First-principles data

* N1 P2 V6 [C2/m]: r²SCAN density of states at the Fermi level 0.57 per eV per atom
* Cu1 La1 Pd2 [R-3m]: r²SCAN density of states at the Fermi level 0.44 per eV per atom
* Cs4Na3CeF12 [Im-3m]: r²SCAN density of states at the Fermi level 0.60 per eV per atom
* Cu1 S4 Ta1 Ti1 [Imma]: r²SCAN density of states at the Fermi level 0.45 per eV per atom
* Ba1 Ge2 Ni3 [C2/m]: r²SCAN density of states at the Fermi level 0.61 per eV per atom
* Pd3 Sr1 Tl2 [P6/mmm]: r²SCAN density of states at the Fermi level 0.24 per eV per atom
* Ga1 Mn1 Rh6 [P4/mmm]: r²SCAN density of states at the Fermi level 0.77 per eV per atom
* Ge1 Sc1 V1 [I4/mmm]: r²SCAN density of states at the Fermi level 0.46 per eV per atom